HfWS2Te2 in #156 by rVV10 → lattice constant a 3.553 Å, lattice constant c 13.34 Å, density 7.763 g/cm³, mean distance to the nearest neighbour 2.626 Å
Al2InBNP3 in #8 by mTASK → hole mass (harmonic mean over directions) 0.300 m_e